formula	case	method	remark	isotropic ¹⁷⁷Hf hyperfine coupling a [MHz]	axial ¹⁷⁷Hf hyperfine coupling b (A∥ = a + 2b) [MHz]
baddeleyite-type hafnia	Lu_Hf-S_O complex, charge 0, spin 1/2, on the O site with 3 Hf at a mean 2.08 Å, about C1 symmetry, nucleus: Hf with 6 O at 2.05 to 2.23 Å and 1 S at 2.44 Å, 2.44 Å from the atom with the most spin	r²SCAN on HSE06 geometries	this charge is never the stable one; the isotropic part lacks core polarization	7.64	2.80